| compound | symmetry | functional | result |
|---|---|---|---|
| CeAgP4O12 | P21/c | r2SCAN+U | elastic constant (C44) 20.3 GPa; elastic constant (C55) 26.1 GPa; elastic constant (C66) 35.7 GPa; elastic constant (C15) 3.3 GPa; elastic constant (C25) 1.2 GPa; elastic constant (C35) 2.3 GPa |
| HfZrPd | P4/nmm | DFT (r2SCAN) | elastic constant (C11) 222 GPa; elastic constant (C12) 88.1 GPa; elastic constant (C13) 115 GPa; elastic constant (C33) 158 GPa; elastic constant (C44) 68.3 GPa; elastic constant (C66) 54.1 GPa |
| GaAlTeO6 | P42nm | DFT (r2SCAN) | elastic constant (C11) 305 GPa; elastic constant (C12) 174 GPa; elastic constant (C13) 144 GPa; elastic constant (C33) 487 GPa; elastic constant (C44) 134 GPa; elastic constant (C66) 217 GPa |
| YHfPd4Al2 | P-6m2 | DFT (r2SCAN) | elastic constant (C11) 205 GPa; elastic constant (C12) 115 GPa; elastic constant (C13) 93.7 GPa; elastic constant (C33) 187 GPa; elastic constant (C44) 40.5 GPa |
| LiCo6Ge6 | P6/mmm | DFT (r2SCAN) | elastic constant (C11) 290 GPa; elastic constant (C12) 86.2 GPa; elastic constant (C13) 109 GPa; elastic constant (C33) 381 GPa; elastic constant (C44) 102 GPa |
| CaLaON | P4/mmm | DFT (r2SCAN) | elastic constant (C11) 213 GPa; elastic constant (C12) 74.0 GPa; elastic constant (C13) 71.2 GPa; elastic constant (C33) 234 GPa; elastic constant (C44) 75.3 GPa; elastic constant (C66) 63.5 GPa |
| Sr2LaAgSe4 | P2/m | r2SCAN+rVV10 | elastic constant (C11) 77.0 GPa; elastic constant (C12) 33.6 GPa; elastic constant (C13) 41.9 GPa; elastic constant (C22) 91.1 GPa; elastic constant (C23) 37.3 GPa; elastic constant (C33) 82.0 GPa |
| platinum monoboride | P-1 | DFT (r2SCAN) | elastic constant (C44) 146 GPa; elastic constant (C55) 88.2 GPa; elastic constant (C66) 115 GPa; elastic constant (C14) -27.3 GPa; elastic constant (C15) -15.2 GPa; elastic constant (C16) 23.4 GPa |
| Pr3OsI3 | P21/m | r2SCAN+rVV10 | elastic constant (C11) 43.3 GPa; elastic constant (C12) 21.0 GPa; elastic constant (C13) 11.4 GPa; elastic constant (C22) 65.4 GPa; elastic constant (C23) 11.3 GPa; elastic constant (C33) 58.3 GPa |
| Yb2Si2O7 | C2/m | DFT (r2SCAN) | elastic constant (C46) 23.5 GPa |
| LaPd4Bi4 | I4/m | r2SCAN+rVV10 | elastic constant (C16) 9.7 GPa |
| Y6BiAs2P3 | C2/m | DFT (r2SCAN) | elastic constant (C11) 176 GPa; elastic constant (C12) 30.9 GPa; elastic constant (C13) 32.5 GPa; elastic constant (C22) 146 GPa; elastic constant (C23) 63.7 GPa; elastic constant (C33) 147 GPa |